Simulation summary

Task: estimate the r²SCAN result for CuGa4Mg2Pd (Amm2, #38).
Answer: volume-normalized absorption cross section of a small nanosphere in water (400–700 nm) 11 μm²/μm³ and volume-normalized absorption cross section of a small nanosphere in water (700–1350 nm) 4.2 μm²/μm³